Calculated properties

VAgO₃ in P1, substitutional Zn on the Ag site (site 2 of 4), 1 out of 8 by PBEsol (remark: doubtful: it relaxed to a cell whose proportions differ from the given one's by over 8%) => total magnetic moment per cell 1 Bohr magnetons, largest local magnetic moment (spin contribution) 0.216 Bohr magnetons
Zn3V2O8 in Cmce, Pb substituting for V, 1 in 4 by LDA+U (remark: doubtful) => total magnetic moment per cell 0.002 Bohr magnetons, largest local magnetic moment (spin contribution) 0.001 Bohr magnetons
Al₂MgSe₄ in I4̄2m, substitutional P on the Se site, 1 out of 20 by MS1 => total magnetic moment per cell 0.998 Bohr magnetons, largest local magnetic moment (spin contribution) 0.349 Bohr magnetons
AlGa₇P₂Sb₆ in Cm, substitutional Sn on the Ga site (site 4 of 7), 1 out of 21 by HSE06 (remark: doubtful) => total magnetic moment per cell 0.000 Bohr magnetons, largest local magnetic moment (spin contribution) 0.000 Bohr magnetons
Lu2Si2O7 in P21/m, P substituting for O (site 5 of 5), 1 in 28 by mBJ => total magnetic moment per cell 1 Bohr magnetons, largest local magnetic moment (spin contribution) 0.390 Bohr magnetons
ZrS₂I₂ in C2/m, neutral Zr vacancy, 30 atoms/cell by optB88-vdW (remark: doubtful) => total magnetic moment per cell 0.467 Bohr magnetons, largest local magnetic moment (spin contribution) 0.236 Bohr magnetons
CaSrBa₂Te₄ in P2/m, substitutional Sb on the Te site (next to 3 Ba, 2 Ca and 1 Sr), 1 out of 16 by PBEsol (remark: doubtful: the moment doesn't fit the electron count, so bands are partly filled on this k-mesh) => total magnetic moment per cell 0.834 Bohr magnetons, largest local magnetic moment (spin contribution) 0.356 Bohr magnetons
BaLa2RuO6 in R-3, neutral H interstitial, 40-atom cell by r2SCAN+D3(BJ)-ATM => total magnetic moment per cell 7 Bohr magnetons, largest local magnetic moment (spin contribution) 1.307 Bohr magnetons
AgK₅O₂Cl₂ in Cmmm, neutral K vacancy (13-fold site), 30 atoms/cell by mBEEF => total magnetic moment per cell 1 Bohr magnetons, largest local magnetic moment (spin contribution) 0.177 Bohr magnetons
RuSr₂NaO₆ in P2₁/c, neutral O vacancy (site 2 of 3), 40 atoms/cell by PBEsol => total magnetic moment per cell 6 Bohr magnetons, largest local magnetic moment (spin contribution) 0.826 Bohr magnetons
Sn4S3Se5 in P3m1, As substituting for Se (site 2 of 5), 1 in 15 by TASK (remark: doubtful: the moment doesn't fit the electron count, so bands are partly filled on this k-mesh) => total magnetic moment per cell 0.750 Bohr magnetons, largest local magnetic moment (spin contribution) 0.163 Bohr magnetons
Ga₂Ge₂O₇ in P2₁/c, substitutional Cr on the Ge site, 1 out of 8 by r²SCAN => total magnetic moment per cell 2 Bohr magnetons
hexagonal LiKSO₄, neutral Li vacancy, 42 atoms/cell by r²SCAN => total magnetic moment per cell 1 Bohr magnetons, largest local magnetic moment (spin contribution) 0.084 Bohr magnetons
RbZn2BO3Cl2 in R32, Hg substituting for B, 1 in 4 by r2SCAN+D3(BJ) => total magnetic moment per cell 1 Bohr magnetons, largest local magnetic moment (spin contribution) 0.468 Bohr magnetons
Sn₃S₅Se, substitutional Bi on the S site (site 2 of 2) in a sheet, 1 out of 20 by HISS => total magnetic moment per cell 1 Bohr magnetons, largest local magnetic moment (spin contribution) 0.280 Bohr magnetons
GaTaO4 in Pnc2, neutral Ga-on-Ta antisite, 24-atom cell by GAM => total magnetic moment per cell 2 Bohr magnetons, largest local magnetic moment (spin contribution) 0.616 Bohr magnetons